Simulation summary

Within r2SCAN+rVV10, an α-PbO₂-type TiO₂ supercell (8 formula units) containing 2 Sc_Ti and 2 F_O substitutional defects (lowest in energy of the arrangements tried, relaxed to σ_ij = 0, P1̄ space group) (remark: not checked against measurements; the α-PbO2-type cell's phonons weren't tested) is found to have a shortest lattice constant of 4.611 Å, a middle lattice constant of 5.002 Å, a longest lattice constant of 5.506 Å, a volume per formula unit of 31.73 Å³ and a largest displacement from an ideal site of 0.30 Å.